With r2SCAN, we obtain for S substitution for Si at the (101) TB in MnP-type NiSi (most stable site, one solute atom per 1.01 nm²) a distance between the sulfur solute and its closest nickel neighbor of 2.17 Å, a distance between the sulfur solute and its closest silicon neighbor of 2.75 Å, a Bader charge on the S solute atom of -0.66 e and a V_Voronoi of the S solute of 12.0 Å³.

With r2SCAN, we obtain for S substituting for Al at the Σ3 (111)[11̄0] symmetric tilt grain boundary in NiAl with the CsCl structure (most stable site, one solute atom per 0.57 nm²) a distance between the sulfur solute and its closest nickel neighbor of 2.20 Å, a distance between the sulfur solute and its closest aluminum neighbor of 2.90 Å, a Bader charge on the S solute atom of -0.76 e and a V_Voronoi of the S solute of 11.9 Å³.